Within PBEsol, B2 MgAg is found to have a bulk elastic modulus of 75 GPa. Experimentally, MgAg (Pm-3m) has a bulk modulus of 67.6 GPa (beta', single crystal, 150 K, from single-crystal elastic constants).
NaLi5Cl6 [C2/m] was studied in PET-MAD-S 1.6 (machine-learned potential), where its bulk elastic modulus equals 34 GPa.
Ni2Au2CdGe [P-6m2] was studied in PET-OMat-S (machine-learned potential), where its bulk elastic modulus equals 132 GPa.
In6ZnGeN8 [P3m1] was studied in SevenNet-0 (machine-learned potential), where its bulk elastic modulus equals 119 GPa.
Within SevenNet-l3i5 (machine-learned potential), Ga4AlN5 [R-3m] is found to have a bulk elastic modulus of 220 GPa.
Within PET-OMAD-S (machine-learned potential), GaIn3N3As [P3m1] (remark: doubtful: the cell is unstable against strain in DFT) is found to have a bulk elastic modulus of 101 GPa.
AlGaNP [Pmc2_1] was studied in PET-OMat-S (machine-learned potential), where its bulk elastic modulus equals 114 GPa.
Within GFN1-xTB (tight binding), ordered Sn0.1Ge0.9 [R3m] is found to have a bulk elastic modulus of 67 GPa.